DFT results

We ran DFT-HSE06 on NiCo3Rh2 (No. 12) (under uniaxial strain of +2% in the [001] direction, other dimensions fixed) and found that its density of states within about 0.2 eV of the Fermi energy is 0.305 states/eV per atom, its DOS spin polarization near E_F is -14.29 % and its largest on-site spin moment is 2.327 Bohr magnetons.
When Pt3GeSi2 (No. 21) is calculated with OFR2 (remark: doubtful), the density of states within about 0.2 eV of the Fermi energy is 0.405 states/eV per atom.